We ran DFT (r2SCAN) on a neutral vacancy on the Hf sublattice (site 2 of 2) in ordered HfTa<sub>0.5</sub>Nb<sub>0.5</sub>N<sub>2</sub> [P3m1] (cell size N<sub>atoms</sub> = 32) and found that its density of electronic states g(E) within roughly 0.4 eV on either side of the Fermi level is 0.283 states/eV per atom.
When Al substituting for Sn (site 1 of 9) in Sn9Si [R3m] (3.7% Al) is calculated with DFT (PBEsol) (remark: doubtful), the density of electronic states g(E) within roughly 0.4 eV on either side of the Fermi level is 0.136 states/eV per atom.
When the neutral Ge self-interstitial in diamond-cubic Ge [Fd-3m] (cell size N<sub>atoms</sub> = 32) is calculated with GFN1-xTB (tight binding), the density of electronic states g(E) within roughly 0.4 eV on either side of the Fermi level is 0.229 states/eV per atom.
When Pb substituting for As in YCuAsP [P4/nmm] (25% Pb) is calculated with WC (remark: doubtful), the density of electronic states g(E) within roughly 0.4 eV on either side of the Fermi level is 0.255 states/eV per atom.
We ran optB88-vdW on AgO [P4<sub>2</sub>/mmc] and found that its density of electronic states g(E) within roughly 0.4 eV on either side of the Fermi level is 0.489 states/eV per atom.
We ran DFT (r2SCAN) on substitutional Sc on the Ti site (site 2 of 2) in Ti<sub>2</sub>IrPtSi<sub>4</sub> [Pm] (dopant: Sc, 25%) and found that its density of electronic states g(E) within roughly 0.4 eV on either side of the Fermi level is 0.437 states/eV per atom.
When substitutional H on the C site in Na<sub>5</sub>C<sub>3</sub>N<sub>6</sub> [Im-3m] (1 out of 6) is calculated with WC (remark: doubtful), the density of electronic states g(E) within roughly 0.4 eV on either side of the Fermi level is 0.574 states/eV per atom.
When a neutral vacancy on the C sublattice in TiMoC [P3m1] (cell size N<sub>atoms</sub> = 27) is calculated with DFT (PBEsol), the density of electronic states g(E) within roughly 0.4 eV on either side of the Fermi level is 0.674 states/eV per atom.
When substitutional Zn on the Si site (site 4 of 4) in ordered Hf<sub>0.5</sub>Ti<sub>0.5</sub>IrSi<sub>2</sub> [Pm] (+2% biaxial strain in the (001) plane (indexed on the ordered cell), 6.25% Zn doping) is calculated with AM05, the density of electronic states g(E) within roughly 0.4 eV on either side of the Fermi level is 0.522 states/eV per atom.
When a neutral vacancy on the Si sublattice in ordered Sn<sub>0.25</sub>Si<sub>0.25</sub>Ge<sub>0.5</sub> [R3m] (cell size N<sub>atoms</sub> = 28) is calculated with PW91, the density of electronic states g(E) within roughly 0.4 eV on either side of the Fermi level is 0.211 states/eV per atom.
When NbW<sub>2</sub>CN<sub>2</sub> [Cm] is calculated with LAK, the density of electronic states g(E) within roughly 0.4 eV on either side of the Fermi level is 0.260 states/eV per atom.
We ran DFT (r2SCAN) on a neutral vacancy on the C sublattice in Zr<sub>2</sub>InC MAX phase (cell size N<sub>atoms</sub> = 32) and found that its density of electronic states g(E) within roughly 0.4 eV on either side of the Fermi level is 0.372 states/eV per atom.
When a neutral Ge vacancy in GeSi2C2Sn [P3m1] (24-atom cell) is calculated with DFT (PBE), the density of electronic states g(E) within roughly 0.4 eV on either side of the Fermi level is 0.170 states/eV per atom.
When a neutral interstitial Cu atom in SnGeSi [P3m1] (cell size N<sub>atoms</sub> = 24) is calculated with DFT (PBEsol), the density of electronic states g(E) within roughly 0.4 eV on either side of the Fermi level is 0.142 states/eV per atom.
When substitutional Au on the Pd site in LiPd<sub>2</sub>Sn [Fm-3m] (1 out of 16) is calculated with DFT (PBE), the density of electronic states g(E) within roughly 0.4 eV on either side of the Fermi level is 0.399 states/eV per atom.
We ran DFT (PBEsol) on substitutional Nb on the Zr site in C15 ZrZn<sub>2</sub> (1 out of 8) and found that its density of electronic states g(E) within roughly 0.4 eV on either side of the Fermi level is 0.931 states/eV per atom.
We ran WC on substitutional Cd on the Ag site (site 2 of 2) in ε-Ag<sub>3</sub>Sn [Pmmn] (1 out of 24) and found that its density of electronic states g(E) within roughly 0.4 eV on either side of the Fermi level is 0.284 states/eV per atom.
We ran r2SCAN+rVV10 on substitutional As on the Ge site in Y<sub>4</sub>Ge<sub>3</sub> [I-43d] (dopant: As, 16.7%) and found that its density of electronic states g(E) within roughly 0.4 eV on either side of the Fermi level is 0.600 states/eV per atom.
We ran DFT (PBEsol) on a neutral Ba-on-In antisite in BaIn<sub>2</sub>SiGe [I4mm] (cell size N<sub>atoms</sub> = 25) and found that its density of electronic states g(E) within roughly 0.4 eV on either side of the Fermi level is 0.423 states/eV per atom.
We ran DFT (PBE) on substitutional Ti on the Mg site in C15b Laves phase MgCu<sub>4</sub>Sn (1 out of 4) and found that its density of electronic states g(E) within roughly 0.4 eV on either side of the Fermi level is 0.312 states/eV per atom and its spin polarization ratio near the Fermi energy is 26.72 %.
We ran DFT-LDA on Hf<sub>2</sub>NbN<sub>3</sub> [Immm] and found that its density of electronic states g(E) within roughly 0.4 eV on either side of the Fermi level is 0.316 states/eV per atom.
We ran DFT (PBE) on Li4Au2GaAs [R3m] and found that its density of electronic states g(E) within roughly 0.4 eV on either side of the Fermi level is 0.233 states/eV per atom.
When N substituting for S in ZrPtSSe3 [P3m1] (1 in 4) is calculated with LAK, the density of electronic states g(E) within roughly 0.4 eV on either side of the Fermi level is 0.171 states/eV per atom.
We ran DFT (PBEsol) on Sb substituting for Si (next to 4 Si and 4 Ti) in ZrTi3Si8 [Amm2] (1 in 24) and found that its density of electronic states g(E) within roughly 0.4 eV on either side of the Fermi level is 0.332 states/eV per atom.
When Ba<sub>2</sub>PtAuAs<sub>2</sub> [P-6m2] is calculated with DFT (PBEsol) (remark: doubtful), the density of electronic states g(E) within roughly 0.4 eV on either side of the Fermi level is 0.331 states/eV per atom.
When Ga substituting for Si (site 5 of 5) in Si5C3Ge2 [Cm] (10% Ga) is calculated with DFT (PBEsol), the density of electronic states g(E) within roughly 0.4 eV on either side of the Fermi level is 0.143 states/eV per atom.
We ran RPBE on a neutral vacancy on the Ti sublattice in TiSi [Cmmm] (cell size N<sub>atoms</sub> = 32) and found that its density of electronic states g(E) within roughly 0.4 eV on either side of the Fermi level is 0.683 states/eV per atom.
We ran DFT-LDA on fcc Pt (remark: doubtful) and found that its density of electronic states g(E) within roughly 0.4 eV on either side of the Fermi level is 1.512 states/eV per atom.
We ran DFT (PBE) on fluorite-type Al<sub>2</sub>Cu and found that its density of electronic states g(E) within roughly 0.4 eV on either side of the Fermi level is 0.306 states/eV per atom.
We ran DFT-LDA on R8 Sn [R-3] and found that its density of electronic states g(E) within roughly 0.4 eV on either side of the Fermi level is 0.263 states/eV per atom.
We ran RPBE on Ru<sub>4</sub>Pb<sub>4</sub>O<sub>13</sub> [I-4m2] and found that its density of electronic states g(E) within roughly 0.4 eV on either side of the Fermi level is 0.542 states/eV per atom.
We ran SCAN on Ti<sub>3</sub>CN<sub>2</sub> [P2<sub>1</sub>/m] and found that its density of electronic states g(E) within roughly 0.4 eV on either side of the Fermi level is 0.351 states/eV per atom.